Simulation summary

- C15H11NO (P-1): r2SCAN+rVV10 mh at 6° to [100] 2.5 m_0, mh* (12° from b) 10 m_0, mh at 10° to the (001) plane normal 27 m_0
- Cr3GaC (Cmcm): r²SCAN C 2p orbital occupancy per atom 3.3, band center ε_2p − EF of occupied C states -4.67 eV
- Si1 Te1 Zr1 (P4/nmm, tetragonal): r2SCAN+rVV10 band center ε_5p − EF of occupied Te states -3.08 eV
- Sc2Cr2C3 (C2/m): r²SCAN elastic constant C44 81.7 GPa, elastic constant C55 82.7 GPa, elastic constant C66 108 GPa, elastic constant C15 -17.3 GPa, elastic constant C25 15.9 GPa, elastic constant C35 14.1 GPa
- CsBiUO6 (Imma): HSE06 calculated energy band gap 2.29 eV
- Fe2NbSn (Fm-3m): r²SCAN calculated energy gap including spin-orbit interaction 0.00 eV
- Cl8 Li1 Nb3 (Cmce, orthorhombic): r²SCAN average electron effective mass 19.00 m_0
- Ag2 Bi1 F8 Pb1 (P-1, triclinic): r²SCAN saturation magnetic polarisation Js 0.063 T, DOS spin polarization at EF -100 %
- CaPt4In (F-43m): r²SCAN ε″ (interband, 3 eV) 11, ε″ (interband, 5 eV) 7.4
- Al1 Au1 Y2 (P4/mmm, tetragonal): r²SCAN wavelength of the reflectance dip 440 nm, R at the reflectance dip 48 %
- Ge1 Ir1 Rh1 Ti1 (I-4m2, tetragonal): r²SCAN density of states at the Fermi energy including spin-orbit interaction 0.17 per eV per atom
- C₁₁H₁₆O₂S₅ (P2₁, monoclinic): r2SCAN+rVV10 S 3p orbital occupancy per atom 3.9, band center ε_3p − E_VBM of occupied S states -2.79 eV
- layered perovskite Na₂La₂Ti₃O₁₀: HSE06 calculated Eg^dir 3.82 eV, calculated energy gap including spin-orbit interaction 3.66 eV [observed: band gap 3.5 eV (powder)]
- Bi6FeNb3O18 (P1): r2SCAN+U shifted to the HSE06 gap n(0) 2.34, ion-clamped dielectric constant 5.47, index of refraction at 589 nm 2.42, double refraction at long wavelengths 0.057, birefringence at 589 nm 0.066, Abbe value 22
- pyrochlore Ca₂Ir₂O₇: r²SCAN mean Bader basin volume V_Bader of Ca 11.5 Å3, mean Bader basin volume V_Bader of Ir 11.3 Å3, mean Bader basin volume V_Bader of O 12.4 Å3
- In1 La2 Ni4 Si3 (P-4m2, tetragonal): r²SCAN La 5d contribution to N(EF) in states per eV per La atom 0.76, La 4f contribution to N(EF) in states per eV per La atom 0.075, Ni 3d contribution to N(EF) in states per eV per Ni atom 0.64, In 5s contribution to N(EF) in states per eV per In atom 0.039, In 5p contribution to N(EF) in states per eV per In atom 0.47, Si 3p contribution to N(EF) in states per eV per Si atom 0.46
- Ag5 F8 Na3 (R-3m, rhombohedral): r²SCAN volume per atom 13.8 Å³ per atom
- Ba2 Ir1 K1 O4 (I4/mmm, tetragonal), Ir-193 Mossbauer data: r²SCAN Ir isomer shift relative to Ir metal 0.92 mm/s
- ordered LaZn₂Ge₀.₅Si₁.₅ (P-4m2, tetragonal): r²SCAN distance between the nearest zinc and silicon atoms 2.41 angstrom, distance between the nearest zinc and germanium atoms 2.53 angstrom, distance between the nearest lanthanum and germanium atoms 3.29 angstrom
- Bi1 Cr1 Ga2 O6 (C2/c, monoclinic): r2SCAN+U splitting between the top valence band and the next same-spin band 0.00 eV
- Al1 Ge4 Pd3 Y2 (P-4m2, tetragonal): r²SCAN avg. Bader charge (Y) 1.76 e, avg. Bader charge (Pd) -0.97 e, avg. Bader charge (Al) 1.72 e, avg. Bader charge (Ge) -0.58 e
- C11H16N4O (P-1): HSE06 calculated energy band gap 4.71 eV
- Bi1 Cd1 Sb1 (P1, triclinic): r2SCAN+rVV10 enthalpy of formation 0.06 eV atom⁻¹
- Mo2 Na1 Np1 O8 (I-4, tetragonal): r2SCAN+U saturation magnetic polarisation Js 0.29 T
- Al1 Au4 Mg1 Mn2 (P4/mmm, tetragonal): r²SCAN density of states at the Fermi energy including spin-orbit interaction 0.29 per eV per atom
- NbBr2F2 (Immm): r2SCAN+rVV10 energy spacing of the two uppermost valence bands 0.98 eV
- low-temperature monoclinic BaBiO₃ (P2₁/c, monoclinic): r²SCAN density 7.90 g/cm3 [observed: BaBiO3 (orthorhombic): density 7.88 g/cm³]
- Au1 Cu1 Ti1 Zn1 (F-43m, cubic): r²SCAN shear modulus G 33.7 GPa, modulus of elasticity in tension 94.0 GPa, Poisson's coefficient ν 0.40, density 10.5 g/cm3, bulk modulus (K) 150 GPa, universal elastic anisotropy (AU) 13
- Ag1 Al5 Se8 (P-42m, tetragonal): r2SCAN+rVV10 shear modulus G 19.4 GPa, modulus of elasticity in tension 50.3 GPa, Poisson's coefficient ν 0.30, density 4.24 g/cm3, bulk modulus (K) 40.2 GPa, universal elastic anisotropy (AU) 1.1
- Ca6 Ce1 Te8 (Fm-3m, cubic): r2SCAN+rVV10 E above hull 59 meV per atom, cohesive energy of the solid 4.30 eV atom⁻¹, density 4.59 g/cm3, formation energy per atom including spin-orbit coupling -1.782 eV atom⁻¹
- Sr2RhSn2 (C2/m): r²SCAN enthalpy of formation -0.70 eV atom⁻¹
- Li6V2OF11 (P1): HSE06 maximum absolute site-projected moment within V spheres 1.48 μB, maximum absolute site-projected moment within O spheres 0.12 μB